Q: What does r2SCAN give for the (01-12) surface of Fe3AlC (R-3m) (ending in FeAlC over 2 Fe)?
A: The work function is 4.41 eV.

Q: What does r2SCAN give for a (011)-oriented surface of Rh6Zn5Si (Immm) (terminated by Zn over Rh, Zn and Rh)?
A: The work function is 4.26 eV.

Task: estimate the r2SCAN result for the (100) surface of Ti3Co5B2 (P4/mbm) (ending in Ti over Co, Co, Ti, B, Co, TiCo and Co).
Answer: work function 4.35 eV

Q: What does r2SCAN give for the (010) surface of Tb2RuB6 (Pbam) (ending in B over TbB)?
A: The work function is 3.60 eV.